Computed values

Ta4Cr (100) (I4/m), thickness t = 7.2 Å by SevenNet-l3i5 (machine-learned potential) => γ_surf 2.44 J m-2
Y2PtAs2 (10-10) (P6_3mc), thickness t = 14.7 Å by PET-OMAD-S (machine-learned potential) => γ_surf 1.36 J m-2
ScNiP (010) (Pnma), thickness t = 7.4 Å by r2SCAN => γ_surf 2.05 J m-2
CaHOF (Pmn21), (100) surface, 10.6 Å film by HSE06 => γ_surf 0.77 J m-2
LaAuO3 (100) (P2_1/m), thickness t = 7.6 Å by HSE06 => γ_surf 0.60 J m-2
Y5PtAu4 (101) (P4/mmm), thickness t = 10.4 Å by MACE-MPA-0 (machine-learned potential) => γ_surf 1.02 J m-2
Ba2GaSn6 (110) (Fm-3m), thickness t = 14.4 Å by HSE06 (remark: doubtful: it includes the strain energy of another functional's geometry) => γ_surf 0.34 J m-2
PtNi5 (110) (P4/mmm), thickness t = 10.9 Å by PET-OMat-S (machine-learned potential) => γ_surf 2.18 J m-2
YTaGe (100) (P4/nmm), thickness t = 4.0 Å by vdW-DF3-opt1 (remark: doubtful: it includes the strain energy of another functional's geometry) => γ_surf 1.92 J m-2
Ga3Al2P4Sb (11-20) (R3m), thickness t = 7.9 Å by LDA (remark: doubtful: it includes the strain energy of another functional's geometry) => γ_surf 0.84 J m-2
CsAlTe2 (100) (I4/mcm), thickness t = 13.5 Å by PET-MAD-S 1.6 (machine-learned potential) => γ_surf 0.19 J m-2
Ti2CoNi2Si4 (11-20) (P3m1), thickness t = 3.8 Å by HSE06 (remark: doubtful: it includes the strain energy of another functional's geometry) => γ_surf 2.10 J m-2
RhPdNiAl (110) (F-43m), thickness t = 6.3 Å by PBEsol => γ_surf 1.98 J m-2
TiAgAl2 (110) (P4mm), thickness t = 4.2 Å by MS-B86bl (remark: doubtful: it includes the strain energy of another functional's geometry) => γ_surf 1.29 J m-2
Ti2RuSi2 (100) (P4/mbm), thickness t = 12.3 Å by r²SCAN+rVV10 (remark: doubtful: it includes the strain energy of another functional's geometry) => γ_surf 2.64 J m-2
Na2HgSnSe4 (100) (I-4), thickness t = 16.8 Å by r²SCAN+D3(BJ) (remark: doubtful: it includes the strain energy of another functional's geometry) => γ_surf 0.34 J m-2
ScPdAg (Cmcm), (001) surface, 10.7 Å film by SevenNet-0 (machine-learned potential) => γ_surf 1.11 J m-2
PdCu8 (100) (I4/mmm), thickness t = 11.5 Å by r2SCAN => γ_surf 1.81 J m-2
FePtCu2 (P4mm), (110) surface, 9.5 Å film by EAM (force field) => γ_surf 2.08 J m-2
ZrTiCu (110) (I4mm), thickness t = 8.6 Å by r2SCAN => γ_surf 1.99 J m-2
Cd4HgO5 (100) (C2/m), thickness t = 9.6 Å by HSE06 (remark: doubtful: it includes the strain energy of another functional's geometry) => γ_surf 1.45 J m-2
K4ZnSb2 (11-20) (R-3m), thickness t = 14.8 Å by HSE12 (remark: doubtful: it includes the strain energy of another functional's geometry) => γ_surf 0.26 J m-2
BaPt4Si4 (001) (I4/m), thickness t = 6.9 Å by PBEsol => γ_surf 1.20 J m-2
GaAl2PSb2 (100) (Imm2), thickness t = 8.4 Å by r2SCAN => γ_surf 0.64 J m-2
YAlN2 (Pna21), (010) surface, 10.5 Å film by PET-OMat-S (machine-learned potential) => γ_surf 1.37 J m-2
Fe5Co6Si (001) (Immm), thickness t = 17.7 Å by PET-OMat-S (machine-learned potential) => γ_surf 2.36 J m-2
Y2IrIn (110) (P4/mmm), thickness t = 4.9 Å by BEEF-vdW (remark: doubtful: it includes the strain energy of another functional's geometry) => γ_surf 0.97 J m-2
Sr2Ag (101) (I4/mcm), thickness t = 13.2 Å by r2SCAN => γ_surf 0.45 J m-2
Si2GeN4 (010) (P2_1/m), thickness t = 7.4 Å by MACE-MPA-0 (machine-learned potential) => γ_surf 2.29 J m-2
NiAu6Cu5 (001) (Immm), thickness t = 17.9 Å by PET-OMat-S (machine-learned potential) => γ_surf 1.11 J m-2
FeAuSb4 (110) (P2/m), thickness t = 9.4 Å by r2SCAN => γ_surf 0.60 J m-2
NbNi2 (001) (I4/mmm), thickness t = 7.8 Å by HSEsol (remark: doubtful: it includes the strain energy of another functional's geometry) => γ_surf 2.88 J m-2